DFT results

magnesium zinc nickel oxide (Mg4Zn3NiO8) (No. 156) by r2SCAN meta-GGA → largest single-site spin moment (m_max) 1.597 Bohr magnetons